First-principles data

GGA-PBEsol predicts that Fe substituting for Pd (next to 4 Au and 8 Pd) in MgPd6Au in P4/mmm (1 in 24) has a density of electronic states g(E) within roughly 0.4 eV on either side of the Fermi level of 0.872 states/eV per atom, a spin polarization ratio near the Fermi energy of -8.28 %, a M_tot per cell of 4.396 μ_B and a maximum spin magnetic moment on a single atom of 3.229 μ_B.
LDA gives a neutral missing titanium atom in MnCo2Ti in #225 (32-atom supercell) a density of electronic states g(E) within roughly 0.4 eV on either side of the Fermi level of 0.730 states/eV per atom, a spin polarization ratio near the Fermi energy of 24.45 %, a M_tot per cell of 35.94 μ_B and a maximum spin magnetic moment on a single atom of 2.692 μ_B.
GGA-PBEsol predicts that a neutral missing silicon atom (site 6 of 14) in GeSi14C in #156 (48-atom supercell) has a density of electronic states g(E) within roughly 0.4 eV on either side of the Fermi level of 0.142 states/eV per atom.
GGA-PBE predicts that TaNb2Co8Ni in Pmm2 (remark: doubtful) has a density of electronic states g(E) within roughly 0.4 eV on either side of the Fermi level of 0.852 states/eV per atom and a spin polarization ratio near the Fermi energy of -33.25 %.
GGA-PBEsol gives a neutral gallium-on-indium antisite in ordered In0.5Ga0.5Se in #123 (32-atom supercell) a density of electronic states g(E) within roughly 0.4 eV on either side of the Fermi level of 0.392 states/eV per atom.
PBE+D2 gives a sulfur dopant on a nitrogen site in Sc3NTe3 in #189 (sublattice concentration 1/4) a density of electronic states g(E) within roughly 0.4 eV on either side of the Fermi level of 0.254 states/eV per atom.
TPSS predicts that a phosphorus dopant on a selenium site in 1T-titanium(IV) selenide (25% P doping) has a density of electronic states g(E) within roughly 0.4 eV on either side of the Fermi level of 0.429 states/eV per atom.
r²SCAN predicts that Ga2Co6NbHfTa2 in #156 has a density of electronic states g(E) within roughly 0.4 eV on either side of the Fermi level of 1.139 states/eV per atom.